{"compound": "Ag2CuAl2", "space_group": "I4/mmm, #139", "method": "DFT-PBEsol", "E_f [eV per atom]": -0.13}
{"compound": "Ni2InSb", "space_group": "P21, #4", "system": "at 6 GPa", "method": "DFT-PBEsol", "maximum distance from Sb to its first-shell neighbors [Å]": 2.705, "dilatation ΔV/V [%]": -5.553}
{"compound": "Zr2WMoS8", "space_group": "P3m1", "system": "+1.5% uniaxial strain along [1-100]", "method": "GFN1-xTB (tight binding)", "remark": "doubtful: it relaxed to a cell whose proportions differ from the given one's by over 8%", "theoretical E_gap [eV]": 0.06}
{"compound": "SrAg4SnO4", "space_group": "C2, #5", "method": "r2SCAN+rVV10", "remark": "doubtful: it includes the strain energy of another functional's geometry", "E_f [eV per atom]": -1.00}
{"compound": "ordered Sn0.5Ge0.5Se0.5Te0.5", "system": "2D form, -0.8% uniaxial strain along a shortest lattice vector", "method": "HSE06@PBE", "remark": "doubtful", "IP [eV]": 4.00}
{"compound": "PbSi3C3Sn", "space_group": "Cm, #8", "method": "DFT-PBE", "DOS near EF (about ±0.2 eV) [states/eV per atom]": 0.237}
{"compound": "BaCaZr2O6", "space_group": "Imm2", "system": "-1.5% uniaxial strain along [100]", "method": "DFT-PBEsol", "theoretical E_gap [eV]": 3.59}
{"compound": "Ga3N2As", "space_group": "I-4m2", "system": "-4.5% biaxial strain in the (100) plane", "method": "DFT-PBE", "cell parameter along the c axis [Å]": 14.09, "crystal density [g/cm3]": 6.038, "mean distance to the closest neighbouring atom [Å]": 2.046, "min. Ga–1NN distance [Å]": 1.957, "maximum distance from Ga to its first-shell neighbors [Å]": 2.044, "relative change in the (100) interplanar spacing [%]": 3.732}